Simulation summary

## migration of Ti along a Σ3 [11̄0](112) symmetric tilt grain boundary in fcc-Cu
r²SCAN results
remark: this method missed its lab check
E_seg relative to the most stable bulk Cu site (negative = bound): -0.19 eV